DFT results

[r2SCAN+rVV10] tetragonal (P42/nmc) Hf0.5Zr0.5O2 with Sc on 12.5% of the cation sites and compensating vacancies on 3.12% of the O sites, clamped to the polar phase's (111) plane at +2% biaxial strain, in its own lowest orientation, one quasi-random Hf14Zr14Sc4O62 cell (remark: this method missed its lab check; the tetragonal cell is distorted, and is tetragonal only on average): εr^S (static, mean) = 31.1, static relative permittivity perpendicular to the film plane, strain held fixed, 4-fold axis inclined about 55° to the normal = 26.7, lowest principal low-frequency permittivity at constant strain, electronic plus ionic = 21.6, intermediate principal static dielectric constant at constant strain = 30.2, ε_max^S (static, largest principal value) = 41.4
[r2SCAN+rVV10] tetragonal (P42/nmc) ZrO2 co-doped with 6.25 at.% Lu and 6.25 at.% Ta (cation basis), 0 GPa, Zr28Lu2Ta2O64 quasirandom supercell, single configuration (remark: this method missed its lab check): εr^S (static, mean) = 51.2, lowest principal low-frequency permittivity at constant strain, electronic plus ionic = 20.0, intermediate principal static dielectric constant at constant strain = 58.2, ε_max^S (static, largest principal value) = 75.4
[HSE] tetragonal (P42/nmc) HfO2 co-doped with 6.25 at.% Lu and 6.25 at.% Ta (cation basis), 0 GPa, Hf28Lu2Ta2O64 quasirandom supercell, single configuration (remark: the same calculation in r2SCAN+rVV10 missed its lab check; the tetragonal cell is distorted, and is tetragonal only on average; functionals disagree widely): εr^S (static, mean) = 41.2, lowest principal low-frequency permittivity at constant strain, electronic plus ionic = 19.0, intermediate principal static dielectric constant at constant strain = 46.6, ε_max^S (static, largest principal value) = 58.0
[GGA-PBEsol] Pca2₁ Hf0.5Zr0.5O2 with 3.12% Sr on cation sites, compensated by vacancies on 1.56% of O sites, (111)-oriented film at +2% biaxial strain, single Zr16Hf15SrO63 special quasirandom structure (remark: not checked against measurements): εr^S (static, mean) = 27.1, out-of-plane static relative permittivity of the film, strain-clamped = 25.7, average ion-clamped dielectric constant ε∞ = 5.26, ε11^S (static, a = long axis) = 23.1, static dielectric constant along b at fixed strain = 29.2, clamped static relative permittivity along the polar axis c = 29.1
[r²SCAN] Hf0.5Zr0.5O2, tetragonal, S.G. P42/nmc, 6.25% of cation sites occupied by Ti, in-plane cell vectors of the polar phase's (111) plane scaled by +1% biaxial strain, own orientation of lowest energy, one special quasi-random Hf15Zr15Ti2O64 cell (remark: the same calculation in r2SCAN+rVV10 missed its lab check; the tetragonal cell is distorted, and is tetragonal only on average): εr^S (static, mean) = 60.2, static relative permittivity perpendicular to the film plane, strain held fixed, 4-fold axis inclined about 55° to the normal = 62.2, lowest principal low-frequency permittivity at constant strain, electronic plus ionic = 18.9, intermediate principal static dielectric constant at constant strain = 54.8, ε_max^S (static, largest principal value) = 106.8
[r2SCAN+rVV10] Mg-substituted m-phase Hf0.5Zr0.5O2 (P21/c) with a Mg cation fraction of 6.25% and a compensating O-vacancy fraction of 3.12%, in-plane cell vectors of the polar phase's (111) plane scaled by +2% biaxial strain, own orientation of lowest energy, one special quasi-random Hf15Zr15Mg2O62 cell (remark: not checked against measurements): εr^S (static, mean) = 19.5, ε⊥ at constant strain (long axis ≈55°, twofold axis ≈55° to the film normal, normal within the obtuse monoclinic angle) = 19.1, average ion-clamped dielectric constant ε∞ = 4.72, lowest principal low-frequency permittivity at constant strain, electronic plus ionic = 17.0, intermediate principal static dielectric constant at constant strain = 19.7, ε_max^S (static, largest principal value) = 21.8
[HSE] t-phase HfO2 (P42/nmc) with 9.38% Sr (cation-site basis) and 4.69% compensating O vacancies (O-site basis), 0 GPa, Hf29Sr3O61 quasirandom supercell, single configuration (remark: the same calculation in r2SCAN+rVV10 missed its lab check; the tetragonal cell is distorted, and is tetragonal only on average): εr^S (static, mean) = 27.0, lowest principal low-frequency permittivity at constant strain, electronic plus ionic = 22.2, intermediate principal static dielectric constant at constant strain = 26.2, ε_max^S (static, largest principal value) = 32.5
[HSE] monoclinic ZrO2 (space group P21/c) in which lanthanum substitutes for 12.5% of the cations, filling one by one consecutive cation layers normal to b of the polar phase, and 3.12% of the oxygen sites are left empty to compensate, relaxed lattice, Zr28La4O62 simulation cell: εr^S (static, mean) = 21.7, lowest principal low-frequency permittivity at constant strain, electronic plus ionic = 19.0, intermediate principal static dielectric constant at constant strain = 22.3, ε_max^S (static, largest principal value) = 23.6
[GGA-PBEsol] polar orthorhombic (Pca21) HfO2 with La on 3.12% of the cation sites, Gd on 3.12% of the cation sites and compensating vacancies on 1.56% of the O sites, stress-free, one quasi-random Hf30LaGdO63 cell: εr^S (static, mean) = 22.8, ε11^S (static, a = long axis) = 20.6, static dielectric constant along b at fixed strain = 24.4, clamped static relative permittivity along the polar axis c = 23.5
[r2SCAN+rVV10] tetragonal (P42/nmc) HfO2 with Y on 12.5% of the cation sites and compensating vacancies on 3.12% of the O sites, stress-free, one quasi-random Hf28Y4O62 cell (remark: this method missed its lab check; the tetragonal cell is distorted, and is tetragonal only on average; the cell is held, and may deform if free): εr^S (static, mean) = 33.6, lowest principal low-frequency permittivity at constant strain, electronic plus ionic = 28.4, intermediate principal static dielectric constant at constant strain = 31.9, ε_max^S (static, largest principal value) = 40.6
[r2SCAN+rVV10 with PBEsol's Born charges and ε∞] anatase TiO2 with 2 La for Ti and 1 O vacancy in 8 formula units, lowest arrangement found, stress-free, space group P1, the ideal anatase cell's axes a ≤ b, single domain at 0 K and fixed strain (remark: this method missed its lab check; the anatase cell is probably only metastable; the anatase cell is partly reconstructed): ⟨εs⟩ = 19.0, a-axis static dielectric constant = 26.0, static relative permittivity along the b axis = 15.9, εc(0) = 15.2
[GGA-PBEsol] HfO2, tetragonal, S.G. P42/nmc, 3.12% of cation sites occupied by Te, 0 GPa, Hf31TeO64 quasirandom supercell, single configuration (remark: the same calculation in r2SCAN+rVV10 missed its lab check; the tetragonal cell is distorted, and is tetragonal only on average; the cell is held, and may deform if free; linear only in small fields; functionals disagree widely): εr^S (static, mean) = 34.7, lowest principal low-frequency permittivity at constant strain, electronic plus ionic = 22.7, intermediate principal static dielectric constant at constant strain = 33.5, ε_max^S (static, largest principal value) = 48.0
[GGA-PBEsol] RP-phase Sr3Hf2O7, (001) film at 0% biaxial strain, space group Cmc21, the ideal Ruddlesden-Popper cell's axes a ≤ b, single domain at 0 K and fixed strain (remark: not checked against measurements): ⟨εs⟩ = 25.0, through-thickness static relative permittivity = 17.7, a-axis static dielectric constant = 28.6, static relative permittivity along the b axis = 28.6, εc(0) = 17.7
[DFT-LDA] gadolinium- and fluorine-doped tetragonal HfO2 (space group P42/nmc) with Gd on 3.12% of the cation sites and F on 1.56% of the anion sites, 0 GPa, Hf31GdO63F quasirandom supercell, single configuration (remark: the same calculation in r2SCAN+rVV10 missed its lab check; the cell is held, and may deform if free; functionals disagree widely): εr^S (static, mean) = 61.5, lowest principal low-frequency permittivity at constant strain, electronic plus ionic = 18.6, intermediate principal static dielectric constant at constant strain = 74.3, ε_max^S (static, largest principal value) = 91.5
[GGA-PBEsol] polar orthorhombic (Pca21) HfO2 with Mg on 3.12% of the cation sites and compensating vacancies on 1.56% of the O sites, (001) film at +3% biaxial strain, one quasi-random Hf31MgO63 cell (remark: not checked against measurements): εr^S (static, mean) = 26.5, out-of-plane static relative permittivity of the film, strain-clamped = 26.9, average ion-clamped dielectric constant ε∞ = 5.03, ε11^S (static, a = long axis) = 21.4, static dielectric constant along b at fixed strain = 31.2, clamped static relative permittivity along the polar axis c = 26.9
[GGA-PBEsol] Pca2₁ Hf0.5Zr0.5O2 with 18.8% Sb on cation sites, compensated by vacancies on 4.69% of O sites, 0 GPa, Hf13Zr13Sb6O61 quasirandom supercell, single configuration: εr^S (static, mean) = 26.8, ε11^S (static, a = long axis) = 24.1, static dielectric constant along b at fixed strain = 28.2, clamped static relative permittivity along the polar axis c = 28.2
[DFT-LDA] ZrO2, tetragonal, S.G. P42/nmc, 6.25% of cation sites occupied by Ti, in-plane cell vectors of the polar phase's (111) plane scaled by +3% biaxial strain, own orientation of lowest energy, one special quasi-random Zr30Ti2O64 cell (remark: the same calculation in r2SCAN+rVV10 missed its lab check; the tetragonal cell is distorted, and is tetragonal only on average): εr^S (static, mean) = 41.7, static relative permittivity perpendicular to the film plane, strain held fixed, 4-fold axis inclined about 55° to the normal = 27.9, lowest principal low-frequency permittivity at constant strain, electronic plus ionic = 20.1, intermediate principal static dielectric constant at constant strain = 34.3, ε_max^S (static, largest principal value) = 70.7
[DFT-LDA] vanadium- and nitrogen-doped tetragonal HfO2 (space group P42/nmc) with V on 3.12% of the cation sites and N on 1.56% of the anion sites, 0 GPa, Hf31VO63N quasirandom supercell, single configuration (remark: the same calculation in r2SCAN+rVV10 missed its lab check; the tetragonal cell is distorted, and is tetragonal only on average): εr^S (static, mean) = 28.9, lowest principal low-frequency permittivity at constant strain, electronic plus ionic = 19.5, intermediate principal static dielectric constant at constant strain = 31.7, ε_max^S (static, largest principal value) = 35.5
[r²SCAN] polar orthorhombic (Pca21) ZrO2 with Ca on 3.12% of the cation sites and compensating vacancies on 1.56% of the O sites, stress-free, one quasi-random Zr31CaO63 cell: εr^S (static, mean) = 25.9, ε11^S (static, a = long axis) = 21.8, static dielectric constant along b at fixed strain = 27.3, clamped static relative permittivity along the polar axis c = 28.5
[r²SCAN] t-phase ZrO2 (P42/nmc) with 6.25% Al (cation-site basis) and 1.56% compensating O vacancies (O-site basis), in-plane cell vectors of the polar phase's (111) plane scaled by -1% biaxial strain, own orientation of lowest energy, one special quasi-random Zr30Al2O63 cell (remark: the same calculation in r2SCAN+rVV10 missed its lab check; functionals disagree widely): εr^S (static, mean) = 66.0, static relative permittivity perpendicular to the film plane, strain held fixed, 4-fold axis inclined about 55° to the normal = 95.4, lowest principal low-frequency permittivity at constant strain, electronic plus ionic = 19.1, intermediate principal static dielectric constant at constant strain = 49.7, ε_max^S (static, largest principal value) = 129.1
[GGA-PBEsol] polar orthorhombic ZrO2 whose cation sites are 6.25% Y and 3.12% Ti, with 1.56% of the O sites vacant to compensate, 0 GPa, Zr29Y2TiO63 quasirandom supercell, single configuration: εr^S (static, mean) = 28.0, ε11^S (static, a = long axis) = 23.0, static dielectric constant along b at fixed strain = 28.9, clamped static relative permittivity along the polar axis c = 32.2
[DFT-LDA] Pca2₁ HfO2 with 3.12% Be on cation sites, compensated by vacancies on 1.56% of O sites, (111)-oriented film at +2% biaxial strain, single Hf31BeO63 special quasirandom structure (remark: not checked against measurements): εr^S (static, mean) = 23.1, out-of-plane static relative permittivity of the film, strain-clamped = 22.9, average ion-clamped dielectric constant ε∞ = 5.04, ε11^S (static, a = long axis) = 19.8, static dielectric constant along b at fixed strain = 25.0, clamped static relative permittivity along the polar axis c = 24.4
[DFT-LDA] rutile TiO2 supercell (8 formula units) with 1 Ge substituting for Ti, (001) layer, -2% equibiaxial strain, C2/m monodomain, rutile aristotype axes a ≤ b, constant-strain conditions at 0 K (remark: the same calculation in r2SCAN+rVV10 missed its lab check; undoped rutile TiO2 comes out much too soft): ⟨εs⟩ = 139, through-thickness static relative permittivity = 127, a-axis static dielectric constant = 144, static relative permittivity along the b axis = 144, εc(0) = 127
[HSE] polar orthorhombic (Pca21) HfO2 with Y on 12.5% of the cation sites, Ce on 6.25% of the cation sites and compensating vacancies on 3.12% of the O sites, stress-free, one quasi-random Hf26Y4Ce2O62 cell (remark: the polar phase is strongly distorted): εr^S (static, mean) = 26.3, ε11^S (static, a = long axis) = 20.9, static dielectric constant along b at fixed strain = 25.8, clamped static relative permittivity along the polar axis c = 32.3
[r2SCAN+rVV10] Pca2₁ ZrO2 with 6.25% Sc on cation sites, compensated by vacancies on 1.56% of O sites, (001)-oriented film at +3% biaxial strain, single Zr30Sc2O63 special quasirandom structure (remark: not checked against measurements): εr^S (static, mean) = 28.7, out-of-plane static relative permittivity of the film, strain-clamped = 30.3, average ion-clamped dielectric constant ε∞ = 4.98, ε11^S (static, a = long axis) = 22.3, static dielectric constant along b at fixed strain = 33.5, clamped static relative permittivity along the polar axis c = 30.3
[r2SCAN+rVV10 with PBEsol's Born charges and ε∞] perovskite SrTiO3 with 2 La for Sr and 2 Ga for Ti in 8 formula units, one quasi-random cell, stress-free, space group Amm2, pseudocubic axes a ≤ b ≤ c, single domain at 0 K and fixed strain (remark: this method missed its lab check; a very soft mode makes the permittivity uncertain along one axis; functionals disagree over twofold along one direction; functionals disagree on whether it's polar; the cell is polar, so this may be a frozen ferroelectric's response; its symmetry isn't settled; omits the quantum motion that keeps real SrTiO3 non-polar): ⟨εs⟩ = 1170, a-axis static dielectric constant = 3170, static relative permittivity along the b axis = 176, εc(0) = 176
[r2SCAN+rVV10 with PBEsol's Born charges and ε∞] Na/F co-doped SrTiO3 perovskite (1 Na replacing Sr and 1 F replacing O per 4 f.u.), lowest-energy configuration found, relaxed at zero stress, space group Cm, pseudocubic axes a ≤ b ≤ c, single domain, clamped, 0 K (remark: this method missed its lab check; functionals disagree over twofold along one direction; the cell is polar, so this may be a frozen ferroelectric's response; omits the quantum motion that keeps real SrTiO3 non-polar): ⟨εs⟩ = 108, a-axis static dielectric constant = 77.0, static relative permittivity along the b axis = 190, εc(0) = 55.9
[GGA-PBEsol] HfO2 with the monoclinic P21/c structure and 37.5% cationic substitution by Ti, 0 GPa, Hf20Ti12O64 quasirandom supercell, single configuration: εr^S (static, mean) = 24.0, lowest principal low-frequency permittivity at constant strain, electronic plus ionic = 18.0, intermediate principal static dielectric constant at constant strain = 24.4, ε_max^S (static, largest principal value) = 29.7
[DFT-LDA] O-deficient t-Hf0.25Zr0.75O2 (P42/nmc) with 6.25% of O sites vacant and uncompensated, 0 GPa, Zr24Hf8O60 quasirandom supercell, single configuration (remark: the same calculation in r2SCAN+rVV10 missed its lab check): εr^S (static, mean) = 45.1, lowest principal low-frequency permittivity at constant strain, electronic plus ionic = 21.0, intermediate principal static dielectric constant at constant strain = 55.1, ε_max^S (static, largest principal value) = 59.3
[r²SCAN] t-phase Hf0.5Zr0.5O2 (P42/nmc) with 12.5% Nd (cation-site basis) and 3.12% compensating O vacancies (O-site basis), 0 GPa, Hf14Zr14Nd4O62 quasirandom supercell, single configuration (remark: the same calculation in r2SCAN+rVV10 missed its lab check; the tetragonal cell is distorted, and is tetragonal only on average): εr^S (static, mean) = 45.8, lowest principal low-frequency permittivity at constant strain, electronic plus ionic = 26.0, intermediate principal static dielectric constant at constant strain = 44.2, ε_max^S (static, largest principal value) = 67.2
[DFT-LDA] polar orthorhombic (Pca21) ZrO2 with Ce on 12.5% of the cation sites, (001) film at +2% biaxial strain, one quasi-random Zr28Ce4O64 cell (remark: not checked against measurements): εr^S (static, mean) = 29.8, out-of-plane static relative permittivity of the film, strain-clamped = 32.0, average ion-clamped dielectric constant ε∞ = 5.82, ε11^S (static, a = long axis) = 24.9, static dielectric constant along b at fixed strain = 32.4, clamped static relative permittivity along the polar axis c = 32.0
[DFT-LDA] tetragonal (P42/nmc) ZrO2 doped with Mo on 6.25% of the cation sites and charge-compensating vacancies on 3.12% of the cation sites, 0 GPa, Zr29Mo2O64 quasirandom supercell, single configuration (remark: the same calculation in r2SCAN+rVV10 missed its lab check): εr^S (static, mean) = 39.7, lowest principal low-frequency permittivity at constant strain, electronic plus ionic = 25.3, intermediate principal static dielectric constant at constant strain = 43.2, ε_max^S (static, largest principal value) = 50.6